Simulation summary

At the LDA level, orthorhombic Ru₂AsO in Pmm2, orthorhombic (remark: without LO-TO splitting) shows a highest-frequency Γ mode without LO–TO splitting of 307 cm^-1. At the PBEsol level, Ruddlesden–Popper Co₂Sr₃O₅Cl₂ (+1% isotropic strain within the (001) plane) shows an electronic density of states near the Fermi level (within about 0.4 eV) of 0.569 states/eV per atom, a spin polarisation of the electronic states near the Fermi level of -67.73 %, a strain energy per atom of 1.689 meV per atom and a ⟨σ_∥⟩ (tension positive) of 1.660 GPa. At the HSE06 level, trigonal VTa₃Se₈ in P3m1, trigonal shows a calculated energy gap of 0.00 eV. At the optB88-vdW level, tetragonal Hf₃Sr₂BaO₉ in P4/mmm, tetragonal (remark: doubtful) shows a m_h* (harmonic average over directions) of 1.289 m_0. According to vdW-DF, hexagonal ordered W₀.₅Mo₀.₅S₂ in P6̄m2, hexagonal (+2.4% isotropic strain within the (0001) plane) has a volume per atom of 20.5 Å3/atom. According to PBE, tetragonal HfAl₂SrO₆ in P4/mmm, tetragonal (remark: doubtful: it includes the strain energy of another functional's geometry) has a ΔE_f of -2.91 eV per atom. At the r2SCAN level, trigonal ordered Cd₀.₅Zn₀.₅Te in P3m1, trigonal shows a volume per atom of 31.9 Å3/atom. At the PBEsol level, monoclinic Cs₂HgCl₄ (cesium tetrachloromercurate) in P2₁, monoclinic (-0.8% isotropic strain within the (010) plane) shows an electron effective mass of 0.63 m_0. At the LDA level, monoclinic ordered Mg₀.₅Zn₀.₅O in Cm, monoclinic (remark: doubtful: it includes the strain energy of another functional's geometry) shows a ΔE vs. P3m1 order of 0.532 meV per atom. At the rigid-ion Morse (force field) level, SrCaO2 in P-6m2 shows a lowest zone-center optical phonon frequency (negative if imaginary) of 149.3 cm^-1. At the PBEsol level, a two-dimensional crystal of TaSe₂ (tantalum diselenide) shows a mean nearest-neighbour distance of 2.585 Å, a thickness d from the bottommost to the topmost atom of 3.313 Å, a lattice parameter a of 3.438 Å and a Se-site bond length averaged over the 3 nearest neighbours of 2.585 Å. At the r2SCAN level, orthorhombic LiNa₂S₃ in Amm2, orthorhombic shows a calculated minimum direct band gap of 1.961 eV.